formula & space group & case & method & mean density of states in a window of roughly ±0.4 eV centred on EF [states/eV per atom] \\
\hline
Y₂Pt₅Cu₅ & Pmmm & neutral H interstitial, periodic cell with 24 atoms & PBEsol & 0.377 \\
Pt₂Ga₂Al & P3̄m1 & Sn at the Ga position, substitution level 1/18 & r²SCAN-L & 0.200 \\
YHf₅N₆ & C2/m & neutral N vacancy defect (site 2 of 2), periodic cell with 36 atoms & r2SCAN & 0.297 \\
LuCu6O8 & I4/mmm & - & r2SCAN & 0.433 \\